compound  system  theory  remark  E_a for desorption of the gaseous product (Arrhenius, 250 °C) [eV]  base-10 logarithm of the Arrhenius A factor for release of the gaseous product from the surface, in s⁻¹, at 250 °C  log10 k in s⁻¹ for the product desorption step at 250 °C
a-SiO2 (4.1 OH/nm²)  reaction Mo(cht)(CO)3 → Mo(cht)(CO)2* + CO (Mo(cht)(CO)3 = tricarbonyl(cycloheptatriene)molybdenum) at a full inhibitor layer of bis(dimethylamino)dimethylsilane (bound by SiMe2(NMe2)2 + H* → SiC4H12N* + C2H7N; 2.1 per nm²), less one molecule per cell,, 1.45 nm² supercell, gas pressure 10 Pa  transition-state theory on r²SCAN+rVV10  not checked against measurements; one patch of a glass that a learned potential made; the reference layer relaxed to a lower form; the separated products may be too high; the slab has a lower form; with estimated vibrations  0.47  13.6  9.0